According to PBEsol on rescaled r2SCAN geometries, B trapped at a vacancy of C in WC (space group P-6m2) (remark: not checked against measurements) has a common logarithm of the vacancy content per matrix atom that puts half of the B in B–vacancy complexes at 100 °C of -35.6, a common logarithm of the vacancy content per matrix atom that puts half of the B in B–vacancy complexes at 400 °C of -19.9 and a common logarithm of the vacancy content per matrix atom that puts half of the B in B–vacancy complexes at 800 °C of -12.6.
According to PBEsol, the band of the bend of CH bonded to two C and Cu (the 5th highest in wavenumber of 8 such; one mode per cell) at the reacting site after the step RuCp2 → Ru(C5H5)* + C5H5* on uncovered (111) face of copper (simulation cell of 0.9 nm²) (remark: not checked against measurements; the product may have lower forms) has a per-cell infrared absorption intensity for light polarized normal to the surface of 0.0 km/mol.
According to r²SCAN, a periodically ordered alloy containing 1 Nb_W per 16 W lattice sites in W (space group Im-3m) (uncharged W15Nb ordered cell, symmetry Pm-3m, pulled along [100] under uniaxial stress) has a true stress at 15% elongation of 32.5 GPa, a true stress at 17.5% elongation of 32.6 GPa, a true stress at 18.8% elongation of 32.1 GPa and a true stress at 20% elongation of 31.1 GPa.
According to r²SCAN, an O atom (bonded to 3 In and 1 Zn at 1.96 to 2.24 Å) in amorphous In-Ga-Zn oxide (In:Ga:Zn = 3:2:1) (defect-free, quenched sample 6) (remark: such values missed their lab check; a learned potential made the glass) has a nuclear quadrupole coupling constant C_Q of ¹⁷O of -2.04 MHz and an asymmetry ηQ of the quadrupole coupling tensor of 0.57.
According to ωB97M-V//ωB97X-D3(BJ) (ωB97X-V for some structures), the gas-phase protolysis Ru(acac)2(CO)2 + HCl → Ru(acac)Cl(CO)2 + Hacac (Hacac: acetylacetone (enol), acac: acetylacetonate) has a quantum tunnelling correction factor at 100 °C from the Eckart model for the highest transition state of 1, a quantum tunnelling correction factor at 200 °C from the Eckart model for the highest transition state of 1, a quantum tunnelling correction factor at 300 °C from the Eckart model for the highest transition state of 1 and a quantum tunnelling correction factor at 400 °C from the Eckart model for the highest transition state of 1.
According to rev-vdW-DF2, the reaction Ir(C2H4)2(acac)* → Ir(CH3C(O)CC(CH3)O)(C2H4)2* + H* on Ir(211) precovered with 2.2 B per nm² (1.82 nm² cell, acac: acetylacetonate) (remark: this method missed its lab check on clean surfaces' barriers; it may split as it lands) has an ETS − EIS, with the adsorbed reactant as initial state of 0.53 eV.
According to optB86b-vdW on r2SCAN geometries, K on Ta's site in Ta (space group Im-3m) (remark: not checked against measurements; may not be converged with the cell's size) has a heat of solution of K from bulk potassium of 5.98 eV.
At the HSE06 on r2SCAN geometries level, an O atom (bonded to 3 Ga and 1 Zn; 2.60 Å from the defect) at an O vacancy holding two H (charge +2; as one H on metal and a hydroxyl; the missing O was bonded to 1 In, 1 Ga and 1 Zn; nearest metals Ga at 2.0 Å, In at 2.2 Å, Zn at 2.2 Å, Ga at 3.2 Å and Ga at 3.8 Å) in In-Ga-Zn oxide (amorphous, 1:4:1 metal atomic ratio) (remark: such values missed their lab check; a learned potential made the glass) shows a nuclear quadrupole coupling constant C_Q of ¹⁷O of -2.37 MHz.